DFT results

compound  symmetry  case  theory  remark  static dielectric constant ε_0  lab value
orthorhombic Cd2SeS  Cmmm  -  PBEsol  doubtful  10  -
tetragonal K2CdSiO4  I-4  -  r²SCAN+D3(BJ)-ATM  -  13  -
triclinic Hg3GeS4  P1  -  r²SCAN+D3(BJ)  -  19  -
K2LiAlH6  Fm-3m  at 3 GPa  r²SCAN  -  8  -
Y3NO3  R-3m  -  PBEsol  -  18  -
MgZn7O8  P3m1  +1.5% biaxial strain in the (0001) plane  PBEsol  doubtful  10  -
monoclinic Al4GeO8  C2/m  -2% uniaxial deformation along [100]  r²SCAN  -  8  -
monoclinic MgBeGe2As2P2  C2  -  r²SCAN  -  12  -
TiO2-II  Pbcn  +2.4% uniaxial strain along [010], other dimensions held  r²SCAN  -  73  unstrained TiO2 (rutile, P42/mnm): static permittivity = 85 (microwave substrate)
CsK4CuO2Se  P4/mmm  +1.5% uniaxial strain along [001]  PBEsol  doubtful  9  -
tetragonal Cs2HgGeSe4  I-42m  -3.6% [110] uniaxial strain, lateral dimensions fixed  PBEsol  -  10  -
hexagonal RbCsSc2Se4  P-6m2  -  r²SCAN  -  14  -
orthorhombic NaGaH4  Cmcm  -  GAM  -  7  -
KLuO2  R3m  -  PBEsol  -  14  -
rhombohedral RbBrF2  R-3m  -  r²SCAN+D3(BJ)  -  5  -
trigonal BaSr2ZnSi2O8  P-3m1  -1.5% (11-20) biaxial strain  PBEsol  -  22  -